When C2H4 adsorbed on α-cristobalite SiO2(101) with 2.4 OSiMe3 and 2.4 OH per nm² (coverage 0.61 per nm², intact) is calculated with HSE06-D3//r2SCAN+rVV10 (remark: not checked against measurements; one of several forms of this termination), the adsorption energy, defined as E(adsorbate/surface) − E(surface) − E(free adsorbate) is -0.35 eV.